Computed values

Si, Feᵢ–Hᵢ center, charge 0, spin 3/2, about Cs symmetry, nucleus: Si with 4 Si at 2.34 to 2.35 Å, 4.83 Å from the atom with the most spin
functional: PBEsol on HSE06 geometries
remark: the isotropic part lacks core polarization
²⁹Si a_iso: -9.66 MHz
²⁹Si anisotropic hyperfine parameter b (with A∥ = a + 2b): -1.86 MHz